DFT results

Calculations on Si substituting for Mo at the Σ5 (310)[001] symmetric tilt grain boundary in bcc Mo (one Si atom per 0.31 nm² of boundary, pulled along its normal at 0 K with the lateral lattice held, 52-site bicrystal 5.2 Å across at its narrowest with boundaries 13 Å apart, strain counted from the clean bicrystal's length, tension positive) with RPBE yield a normal traction at 0% strain of 3.0 GPa, a normal traction at 3% strain of 11.9 GPa, a normal traction at 6% strain of 19.2 GPa, a normal traction at 9% strain of 24.6 GPa and a normal traction at 10.5% strain of 25.5 GPa.
With PBEsol, we obtain for the Σ9 (114)[1-10] symmetric tilt grain boundary in bcc W (0 K tensile test along the boundary normal without Poisson contraction, 34-site bicrystal, smallest width 4.5 Å, boundary separation 13 Å, cutoff energy 520 eV, strain referenced to the pristine bicrystal length, tensile positive) a normal traction at 0% strain of 0.2 GPa, a normal traction at 3% strain of 12.0 GPa, a normal traction at 6% strain of 21.7 GPa, a normal traction at 9% strain of 29.2 GPa, a normal traction at 12% strain of 34.3 GPa and a normal traction at 13.5% strain of 35.6 GPa.
Calculations on Ga replacing Al at the Σ5 [001](210) symmetrical tilt boundary of fcc Al (areal density of 1 Ga per 0.18 nm² of interface, extension normal to the interface at 0 K, in-plane cell vectors frozen, 32-site bicrystal, minimum width 4.0 Å, interfaces 15 Å apart, strain relative to the Ga-free bicrystal length, tensile stress positive) with RPBE yield a normal traction at 0% strain of 0.1 GPa, a normal traction at 3% strain of 2.6 GPa, a normal traction at 6% strain of 4.6 GPa, a normal traction at 9% strain of 6.2 GPa, a normal traction at 9.75% strain of 6.4 GPa and a normal traction at 10.5% strain of 5.9 GPa.
With RPBE, we obtain for Pb replacing Cu at the Σ5 [001](310) symmetrical tilt boundary of fcc Cu (areal density of 1 Pb per 0.20 nm² of interface, extension normal to the interface at 0 K, in-plane cell vectors frozen, 40-site bicrystal, minimum width 3.6 Å, interfaces 12 Å apart, strain relative to the Pb-free bicrystal length, tensile stress positive) a normal traction at 18% strain of 8.8 GPa, a normal traction at 19.5% strain of 9.0 GPa, a normal traction at 20.25% strain of 8.9 GPa and a normal traction at 21% strain of 6.6 GPa.